crystal	symmetry	method	density of states within about 0.2 eV of the Fermi energy [states/eV per atom]
Cu2Ga2MgSc	P-3m1, #164	BEEF-vdW	0.467
ScRhGaAl4	P4/mmm	OFR2	0.275